First-principles data

CdZnGe2O6 in R3, on the lattice of CdZnHf2O6 by HSE06@PBE -> calculated band gap 2.34 eV
Rb<sub>3</sub>Cl<sub>2</sub>Br in P-3m1 by GGA-PBE -> calculated band gap 4.45 eV